With GGA-PBE, we obtain for the (11-20) surface of MgZrSb2 (R-3m) (6.0 Å film) a computed band gap of 0.00 eV.
Calculations on trigonal CSi₃ (P3m1) with r²SCAN yield a volume of 14.8 Å³/atom.
With GGA-PBE, we obtain for the (10-10) hexagonal dihafnium sulfide surface (P6₃/mmc) (5.9-Å-thick slab) a surface energy of 2.01 J/m2.
Calculations on a neutral lead monovacancy (VPb) (site 1 of 3) in monoclinic ordered PbS₀.₈Se₀.₂ (C2/m) (supercell of 30 atoms) with GGA-PBEsol yield a mean outward shift of the defect site's first shell of neighbours of 0.082 Å and a largest shift of a host atom of 0.141 Å.
Calculations on a neutral Se vacancy (site 2 of 3) in In4Se3S (P3m1) (32-atom cell) with HSE06@PBE yield a computed widest gap near the Fermi level of 0.853 eV and a computed gap between filled and empty levels of 0.853 eV.
Calculations on a scandium-on-zirconium substitution (ScZr) in monoclinic ordered Hf₀.₅Zr₀.₅O₂ (P2₁) (1 out of 4) with GGA-PBEsol yield a computed widest gap near the Fermi level of 3.725 eV and a computed gap between filled and empty levels of 0.000 eV.
With GGA-PBE, we obtain for the (100) marcasite-type nickel diarsenide surface (9.3-Å-thick slab) a surface energy of 1.17 J/m2.
Calculations on the (100) tetragonal CaCo₂As₂ surface (I4/mmm) (4.0-Å-thick slab) with GGA-PBE yield a magnetic moment of 0.00 μB/atom.
With r²SCAN, we obtain for a carbon-on-nitrogen substitution (CN) (site 2 of 3) in trigonal Hf₅TiN₆ (P-3m1) (dopant: C, 4.17%) a density of states within about 0.4 eV of the Fermi level of 0.304 states/eV per atom.
Calculations on the (11-20) trigonal Ga₂CO surface (P3m1) (10.0-Å-thick slab) with GGA-PBE yield a work function of 4.94 eV.
With r2SCAN+D4, we obtain for the (11-20) trigonal ordered Cd₀.₅Hg₀.₅Se surface (P3m1) (8.8-Å-thick slab) an electron affinity of 4.57 eV.
Calculations on monoclinic ZrSnSe₄ (P2/m) with DFT-LDA yield a density of states within about 0.4 eV of the Fermi level of 0.275 states/eV per atom.